First-principles data

Within r2SCAN, tetragonal Cu2GaLaTi (I-4m2, No. 119) is found to have a density ρ of 6.862 g/cm³, a mean NN distance of 2.651 Å, an a-axis length of 4.058 Å, a c-axis lattice parameter of 11.27 Å and a ⟨d_NN⟩ (Cu site, 5-fold coordination) of 2.552 Å.
orthorhombic Ag3S2Se2V (Cmm2, No. 35) was studied in SevenNet-0 (machine-learned potential), where its compression modulus equals 17 GPa.